Calculated properties

Formula  Symmetry  System  Method  Result
Mo2SeTe3  P3m1, No. 156  -  PBE+D3(BJ)  lattice parameter along the a axis 3.440 angstrom; c-axis length 13.45 angstrom; theoretical density 7.874 g/cm3; average distance from each atom to its closest neighbor 2.657 angstrom
HfWO5  Pmn21, No. 31  +2% biaxial strain in the (100) plane, other dimensions held  DFT (PBE)  electron band mass 0.86 m₀